Q: What does HSE give for Ruddlesden–Popper K2NiF4 (remark: not the ground state)?
A: The net magnetic moment μ is 0.29 Bohr magnetons per atom.

Task: estimate the HSE result for the (110) surface of Co2PtAl3 (space group P4/mmm) (7.9 Å film).
Answer: net magnetic moment μ 0.39 Bohr magnetons per atom

Q: What does HSEsol give for the (101) Fe5Si surface (space group #123) (film 10.6 angstroms in thickness)?
A: The net magnetic moment μ is 2.32 Bohr magnetons per atom.

Q: What does MS0 give for Nb2TiVS5O3 (space group Cm)?
A: The net magnetic moment μ is 0.17 Bohr magnetons per atom.